Simulation summary

| formula | space group | case | method | result |
|---|---|---|---|---|
| W | Im-3m | substitutional Ag impurity | r2SCAN meta-GGA | point-defect relaxation volume from a 216-site supercell calculation 1.1 Å3; d_min(defect–W) 2.79 Å; Q_Bader(Ag), defect atom -0.50 e |
| C | Fd-3m | B on C's site next to Si on C's site, in its lowest form at each charge | HSE06 hybrid DFT | defect relaxation volume in charge state +1 at EF = E_VBM 9.9 Å3; ΔV_rel (q = +1, EF = EC) 10.7 Å3; dE_f/dε_∥ ((001) biaxial strain, tension positive, charge state +1, EF = E_VBM) -511 meV/%; dE_f/dε for uniaxial stress ∥ [110] (ε > 0 in tension, q = +1, EF = E_VBM, min. over orientations) -315 meV/%; formation energy change per unit tensile strain under [110] uniaxial stress, highest value over orientations, q = +1, EF at the valence band maximum -191 meV/% |